Calculated properties

Calculations on the reaction OH* + PhPO3H2 → C6H6O3P* + H2O (PhPO3H2 = phenylphosphonic acid) on amorphous Al$_{2}$O$_{3}$ with 7.2 OH/nm² (1.11 nm² periodic slab, gas held at 10 Pa) with transition-state theory on r2SCAN+rVV10 (remark: this method missed its lab check on sticking probabilities; includes a surface proton's move; one patch of a glass that a learned potential made; the slab has a lower form; with estimated vibrations) yield a log10 of the net rate per site in s⁻¹, ignoring competing reactions (150 °C) of 3.4, a log10 of the net rate per site in s⁻¹, ignoring competing reactions (250 °C) of 4.3, a log10 of the net rate per site in s⁻¹, ignoring competing reactions (350 °C) of 4.2 and a log10 of the net rate per site in s⁻¹, ignoring competing reactions (450 °C) of 4.2. Calculations on the reaction F* + HfCp(NMe2)3 → NMe2* + Hf(C5H5)F(NMe2)2 (HfCp(NMe2)3 = (cyclopentadienyl)tris(dimethylamido)hafnium) on F-terminated amorphous SiO$_{2}$ (4.1 F nm⁻²) (1.45 nm² periodic slab, gas held at 10 Pa) with transition-state theory on ωB97M-V//r2SCAN+rVV10 (remark: r2SCAN+rVV10 missed its lab check on sticking probabilities; a higher saddle may lie on the way; a lower path may exist; one patch of a glass that a learned potential made; the slab has a lower form) yield a log10 of the net rate per site in s⁻¹, ignoring competing reactions (150 °C) of 4.1, a log10 of the net rate per site in s⁻¹, ignoring competing reactions (250 °C) of 3.9, a log10 of the net rate per site in s⁻¹, ignoring competing reactions (350 °C) of 2.9 and a log10 of the net rate per site in s⁻¹, ignoring competing reactions (450 °C) of 2.0.